C2 Cr3 N2 Ni3 in Cm / BEEF-vdW (remark: doubtful: the cell and its end members may not have kept one structure) / energy of mixing ΔE_mix (reference states: Cr3CN and Ni3CN, both in space group Cmcm): -45.11 meV/atom